CdHgZnS3 (space group Imm2), [001], [100] shear strain component = +4.5% by DFT (LDA) => conduction-band effective mass 0.08 m_0
ordered PbZr0.5Ti0.5O3 (space group I4mm), +0.5% strain applied along the [001] axis by DFT-PBE (remark: doubtful) => conduction-band effective mass 0.95 m_0
InGa2N3 (space group P3m1), +2% biaxial strain in the (0001) plane by DFT-PBEsol => conduction-band effective mass 0.07 m_0
anatase titanium(IV) oxide (space group I4_1/amd) by DFT-PBE => conduction-band effective mass 0.60 m_0; vs experiment: electron mass = 1 m_e (anatase, approximate)
Cs5RbBr6 (space group P2/m) by DFT-PBE => conduction-band effective mass 0.33 m_0
Ba3AsPO8 (space group R3m), +1.5% uniaxial strain along [0001] by GLLB-SC => conduction-band effective mass 0.58 m_0
ordered Mg0.6Zn0.4O (space group I4/mmm) by DFT-PBE => conduction-band effective mass 0.25 m_0
hexagonal InGaO3 (space group P6_3/mmc), constrained to the LuGaO3 lattice by RPBE => conduction-band effective mass 0.20 m_0
SrAgSeBr (space group P4/nmm) by DFT-PBE => conduction-band effective mass 0.19 m_0
SrSn3Te4 (space group Pm-3m) by rSCAN => conduction-band effective mass 0.13 m_0
Sc2InN3 (space group Immm) by AM05 => conduction-band effective mass 0.41 m_0
YLaAl2O6 (space group P21/c) by DFT-r2SCAN => conduction-band effective mass 0.51 m_0
YAlB2N4 (space group R3m) by DFT-PBEsol => conduction-band effective mass 1.64 m_0
In2S3 (space group Cc) by PBE+D3(BJ) => conduction-band effective mass 0.21 m_0
Y2ScAlO6 (space group P-6m2) by DFT-r2SCAN => conduction-band effective mass 0.88 m_0
ordered Hf0.25Zr0.25Ti0.5O2 (space group Pm) by DFT-PBEsol (remark: doubtful) => conduction-band effective mass 2.77 m_0